Relaxed structures from a DFT study of the gas-phase protolysis Ni(acac)2 + (CH3)3CNH2 → Ni((CH3)3CNH)(acac) + Hacac; Hacac: acetylacetone (enol), acac: acetylacetonate

They can include metastable forms and fragments. Learned potentials proposed many of the starting structures.

A free molecule (9 C, 17 H, 1 N, 1 Ni and 2 O atoms, triplet), relaxed in ωB97X-D3(BJ):
30
pbc="F F F"
Ni 0.166 -0.076 0.04
C -0.852 1 2.627
H -0.676 -0.085 2.722
H -1.168 1.378 3.612
H 0.102 1.489 2.368
C -1.906 1.279 1.55
C -2.134 2.794 1.421
H -1.193 3.3 1.154
H -2.871 3.007 0.631
H -2.511 3.225 2.364
C -3.226 0.582 1.917
H -3.072 -0.505 2.008
H -3.629 0.961 2.871
H -3.984 0.754 1.136
N -1.398 0.745 0.29
H -2.049 0.893 -0.473
C 0.799 -1.289 -3.992
H -0.122 -1.878 -4.122
H 1.634 -1.802 -4.486
H 0.632 -0.312 -4.472
C 1.036 -1.073 -2.514
O 0.109 -0.481 -1.892
C 2.247 -1.533 -1.939
H 2.962 -2.03 -2.596
C 2.593 -1.398 -0.592
C 3.916 -1.932 -0.098
H 3.729 -2.668 0.699
H 4.508 -2.398 -0.896
H 4.49 -1.106 0.35
O 1.868 -0.843 0.309

A free molecule (9 C, 17 H, 1 N, 1 Ni and 2 O atoms, singlet), relaxed in ωB97X-D3(BJ):
30
pbc="F F F"
Ni 0.582 -0.391 -0.083
C 0.052 -0.212 3.82
H -0.689 0.081 4.582
H 0.677 -1.015 4.245
H 0.702 0.651 3.611
C -0.634 -0.687 2.53
C -1.473 0.449 1.937
H -1.963 0.119 1.006
H -2.257 0.776 2.639
H -0.834 1.317 1.706
C -1.532 -1.898 2.828
H -2.017 -2.25 1.904
H -2.314 -1.646 3.562
H -0.937 -2.73 3.239
N 0.382 -1.062 1.545
H 0.949 -1.821 1.911
C -0.806 -0.9 -3.996
H -1.88 -0.862 -3.761
H -0.533 -1.961 -4.104
H -0.619 -0.375 -4.942
C -0.03 -0.309 -2.844
O -0.215 -0.878 -1.721
C 0.817 0.791 -3.061
H 0.893 1.194 -4.071
C 1.571 1.398 -2.042
C 2.46 2.574 -2.363
H 3.497 2.324 -2.09
H 2.418 2.857 -3.423
H 2.158 3.431 -1.741
O 1.576 1.032 -0.823

The reactants' complex (14 C, 25 H, 1 N, 1 Ni and 4 O atoms, triplet), relaxed in ωB97X-D3(BJ):
45
pbc="F F F"
Ni -0.544 -0.425 -0.706
C -3.729 2.294 0.305
H -4.646 2.207 0.903
H -3.115 3.121 0.694
H -3.99 2.547 -0.734
C -2.903 1.027 0.308
O -1.84 1.075 -0.385
C -3.343 -0.076 1.064
H -4.272 0.033 1.624
C -2.674 -1.316 1.138
C -3.26 -2.412 2.004
H -2.519 -2.698 2.766
H -3.442 -3.3 1.379
H -4.194 -2.112 2.498
O -1.602 -1.617 0.537
C 1.99 -3.408 -2.511
H 2.135 -3.956 -1.568
H 1.282 -3.991 -3.119
H 2.946 -3.331 -3.048
C 1.372 -2.057 -2.217
O 0.332 -2.08 -1.495
C 1.968 -0.901 -2.767
H 2.873 -1.036 -3.361
C 1.38 0.384 -2.759
C 2.024 1.487 -3.573
H 2.196 2.359 -2.924
H 2.969 1.178 -4.04
H 1.318 1.803 -4.357
O 0.33 0.711 -2.135
C 0.086 0.778 2.557
H 0.097 -0.178 3.107
H -0.878 0.86 2.038
H 0.161 1.594 3.291
C 1.249 0.849 1.566
C 2.588 0.714 2.303
H 3.432 0.741 1.594
H 2.723 1.537 3.022
H 2.637 -0.235 2.862
C 1.206 2.151 0.764
H 2.02 2.176 0.02
H 1.331 3.015 1.435
H 0.253 2.246 0.225
N 1.092 -0.276 0.607
H 1.064 -1.163 1.104
H 1.896 -0.317 -0.017

The reactants' complex (14 C, 25 H, 1 N, 1 Ni and 4 O atoms, triplet), relaxed in ωB97X-V:
45
pbc="F F F"
Ni -0.507 -0.422 -0.686
C -3.695 2.29 0.264
H -4.626 2.208 0.843
H -3.086 3.118 0.664
H -3.932 2.54 -0.783
C -2.872 1.021 0.289
O -1.793 1.063 -0.379
C -3.33 -0.083 1.035
H -4.273 0.02 1.576
C -2.652 -1.319 1.115
C -3.24 -2.428 1.962
H -2.507 -2.714 2.734
H -3.403 -3.313 1.326
H -4.185 -2.142 2.444
O -1.565 -1.601 0.53
C 1.96 -3.422 -2.514
H 2.157 -3.947 -1.566
H 1.21 -4.016 -3.063
H 2.882 -3.367 -3.109
C 1.369 -2.059 -2.218
O 0.368 -2.057 -1.441
C 1.944 -0.918 -2.82
H 2.815 -1.065 -3.462
C 1.369 0.373 -2.776
C 1.972 1.476 -3.62
H 2.187 2.346 -2.978
H 2.888 1.164 -4.141
H 1.225 1.8 -4.362
O 0.358 0.704 -2.092
C 0.084 0.789 2.601
H 0.092 -0.172 3.145
H -0.883 0.879 2.084
H 0.161 1.6 3.344
C 1.248 0.866 1.61
C 2.586 0.722 2.349
H 3.432 0.753 1.642
H 2.723 1.539 3.076
H 2.633 -0.234 2.901
C 1.21 2.176 0.819
H 2.028 2.208 0.078
H 1.333 3.035 1.499
H 0.257 2.278 0.276
N 1.092 -0.253 0.641
H 1.064 -1.144 1.135
H 1.906 -0.291 0.027
